Relaxed structures from a DFT study of the reaction MoO2Br2* → MoOBr2* + O* on Mo(321) precovered with 7.2 CH3 per nm²

They can include metastable forms and reference structures, such as a clean host or a free molecule. Learned potentials proposed many of the starting structures, and made any amorphous part.

A slab (C8H24Mo66), relaxed in rev-vdW-DF2 with the first 30 atoms held:
98
Lattice="9.9571 0 0 -1.9914 11.1768 0 0 0 25" pbc="T T F"
Mo 0 0 6
Mo 7.966 1.863 6
Mo 5.974 3.726 6
Mo 3.983 5.588 6
Mo 1.991 7.451 6
Mo 0 9.314 6
Mo 2.987 0.532 6.841
Mo 0.996 2.395 6.841
Mo 8.961 4.258 6.841
Mo 6.97 6.121 6.841
Mo 4.978 7.983 6.841
Mo 2.987 9.846 6.841
Mo 5.974 1.065 7.683
Mo 3.983 2.927 7.683
Mo 1.991 4.79 7.683
Mo 0 6.653 7.683
Mo 7.966 8.516 7.683
Mo 5.974 10.379 7.683
Mo 8.961 1.597 8.525
Mo 6.97 3.46 8.525
Mo 4.978 5.322 8.525
Mo 2.987 7.185 8.525
Mo 0.996 9.048 8.525
Mo -0.996 10.911 8.525
Mo 3.983 0.266 9.366
Mo 1.991 2.129 9.366
Mo 0 3.992 9.366
Mo 7.966 5.854 9.366
Mo 5.974 7.717 9.366
Mo 3.983 9.58 9.366
Mo 6.981 0.815 10.229
Mo 5.002 2.665 10.21
Mo 3.006 4.534 10.206
Mo 1.013 6.404 10.21
Mo -0.992 8.265 10.249
Mo 6.982 10.108 10.217
Mo 0.031 1.305 11.063
Mo 8.006 3.182 11.06
Mo 6.008 5.036 11.053
Mo 4.022 6.915 11.06
Mo 2.02 8.784 11.068
Mo 0.023 10.625 11.079
Mo 2.999 1.846 11.844
Mo 4.981 0.002 11.886
Mo 1.035 3.746 11.867
Mo -0.989 5.588 11.882
Mo 6.963 7.478 11.9
Mo 4.999 9.33 11.864
Mo 7.953 0.463 12.723
Mo 3.991 4.221 12.739
Mo 2.001 6.093 12.724
Mo 5.971 2.348 12.807
Mo -0.03 7.869 12.768
Mo 7.943 9.798 12.863
Mo 1.012 1.185 13.459
Mo 8.937 2.951 13.476
Mo 6.975 4.886 13.457
Mo 4.971 6.699 13.46
Mo 2.987 8.531 13.481
Mo 0.986 10.353 13.575
Mo 2.02 3.472 14.241
Mo 3.934 1.549 14.29
Mo -0.011 5.263 14.344
Mo 3.897 10.887 14.327
Mo 7.942 7.07 14.411
Mo 5.915 9.038 14.402
C 7.078 3.164 14.925
C -0.928 10.687 14.937
H 6.282 2.386 15.034
H -1.747 9.898 14.95
C 1.465 8.787 15.27
H 0.584 0.428 15.401
H 7.984 2.706 15.423
H 0.588 8.134 15.444
H 2.337 8.073 15.427
H 6.74 3.996 15.585
H -0.234 10.328 15.711
H 7.111 0.598 15.877
H 2.693 4.618 15.997
C 1.586 4.826 16.018
C 5.527 10.736 15.96
H 6.607 10.935 15.986
H 1.551 9.486 16.117
C 4.677 0.703 16.239
C 8.697 5.693 16.229
H 1.557 5.92 16.185
H 8.951 4.614 16.324
C 6.986 8.284 16.266
H 7.963 7.765 16.424
H 3.587 0.845 16.457
H 7.615 5.712 16.456
H 2.924 10.899 16.686
H 5.225 1.472 16.811
H 7.19 9.226 16.789
H 1.173 4.324 16.907
H 6.251 7.713 16.86
H 5.206 10.358 16.946
H -0.731 6.224 17.038
